crystal, space group, case, method, remark, ballistic quantum conductance at ΔEF = -0.2 eV [G₀], ballistic quantum conductance at ΔEF = -0.1 eV [G₀], ballistic quantum conductance at ΔEF = +0.1 eV [G₀], ballistic quantum conductance at ΔEF = +0.2 eV [G₀]
hexagonal titanium, P6_3/mmc, "freestanding [10-10]-oriented nanowire, 1.02 nm in diameter,, 24 atoms/cell, 300 K, I ∥ wire axis", RPBE on rescaled r2SCAN geometries, not checked against measurements, 4.84, 4.59, 3.72, 3.54
HfN, Fm-3m, "free-standing 0.44 nm diameter [100] nanowire, 6 atoms per repeat, as Hf3N3, 300 K, current along the wire", PBEsol on rescaled r2SCAN geometries, "not checked against measurements; run without spin, though it may be magnetic", 1.00, 1.01, 1.96, 1.99